Computed values

Calculations on ordered InPSTe2.5Se0.5 (#1) with SCAN+rVV10 (remark: doubtful: it includes the strain energy of another functional's geometry) yield a mixing energy relative to InPSSe3 and InPSTe3 in the P1 structure of 7.746 meV atom⁻¹.